Simulation summary

At the r²SCAN on HSE06 geometries level, an In-site vacancy in ZnGaInO4 (P2/m) (Ga and Zn ordered in rows, charge 0, spin 1/2, on the In site with 6 O at a mean 2.19 Å, about C1 symmetry, nucleus: In with 6 O at 2.08 to 2.39 Å, 3.13 Å from the atom with the most spin) (remark: the state is in doubt; the isotropic part lacks core polarization) shows an A_iso(¹¹⁵In) of -28.0 MHz and an anisotropic ¹¹⁵In hyperfine interaction constant b (A∥ = a + 2b) of -0.56 MHz. At the HSE level, In on Si's site next to Sn on Si's site in diamond cubic Si (Fd-3m) (charge 0, spin 1/2, about C3v symmetry, nucleus: In with 3 Si at 2.51 Å and 1 Sn at 2.80 Å, part of the defect, 2.8 Å from the atom with the most spin) (remark: the isotropic part lacks core polarization) shows an A_iso(¹¹⁵In) of -65.6 MHz and an anisotropic ¹¹⁵In hyperfine interaction constant b (A∥ = a + 2b) of 82.1 MHz. According to PBEsol on HSE06 geometries, Ge on In's site next to interstitial F in bixbyite In2O3 (Ia-3) (charge +1, spin 1/2, on the In site with 6 O at a mean 2.18 Å, about C1 symmetry, nucleus: In with 6 O at 2.12 to 2.31 Å, 4.45 Å from the atom with the most spin) (remark: a lower, rearranged state exists; the isotropic part lacks core polarization) has an A_iso(¹¹⁵In) of -46.6 MHz and an anisotropic ¹¹⁵In hyperfine interaction constant b (A∥ = a + 2b) of 4.93 MHz. According to HSE, an In-on-Si substitution in 4H-SiC (P63mc) (4H polytype, charge 0, spin 1/2, on the hexagonal site of Si, about C1 symmetry, nucleus: In with 4 C at 2.10 to 2.18 Å, part of the defect, 2.18 Å from the atom with the most spin) (remark: the isotropic part lacks core polarization) has an A_iso(¹¹⁵In) of -305 MHz and an anisotropic ¹¹⁵In hyperfine interaction constant b (A∥ = a + 2b) of 68.8 MHz. At the HSE level, In on Al's site in alpha-Al2O3 (R-3c) (charge +1, spin 1/2, about C1 symmetry, nucleus: In with 6 O at 1.99 to 2.37 Å, part of the defect, 2.37 Å from the atom with the most spin) (remark: the isotropic part lacks core polarization) shows an A_iso(¹¹⁵In) of -160 MHz and an anisotropic ¹¹⁵In hyperfine interaction constant b (A∥ = a + 2b) of 4.49 MHz. According to HSE, an In-on-Hf substitution in monoclinic HfO2 (P21/c) (charge +1, spin 1, about C1 symmetry, nucleus: In with 7 O at 2.08 to 2.50 Å, part of the defect, 2.21 Å from the atom with the most spin) (remark: a lower, rearranged state exists; the isotropic part lacks core polarization) has an A_iso(¹¹⁵In) of -105 MHz and an anisotropic ¹¹⁵In hyperfine interaction constant b (A∥ = a + 2b) of 1.61 MHz. At the PBEsol on HSE06 geometries level, a P-site vacancy in zincblende InP (charge +2, spin 1/2, about C3v symmetry, nucleus: In with 4 P at 2.55 to 2.59 Å, 3.98 Å from the atom with the most spin, mean of 6 alike) (remark: this charge is never the stable one; the isotropic part lacks core polarization) shows an A_iso(¹¹⁵In) of 35.0 MHz and an anisotropic ¹¹⁵In hyperfine interaction constant b (A∥ = a + 2b) of 1.99 MHz.